First-principles data

amorphous SiO2 with 4.1 OH per 100 Å² of surface, bis(2,4-dimethylpentadienyl)ruthenium adsorbed on a full inhibitor layer of bis(dimethylamino)dimethylsilane (bound by SiMe2(NMe2)2 + H* → SiC4H12N* + C2H7N; 2.1 per nm²), lateral cell area 1.45 nm², under 10 Pa of gas; transition-state theory on optB88-vdW//r2SCAN+rVV10 (remark: not checked against measurements; one patch of a glass that a learned potential made; the slab has a lower form; with estimated vibrations); log10(θ) at adsorption-desorption equilibrium for the intact molecule, 250 °C, reactions ignored: -4.3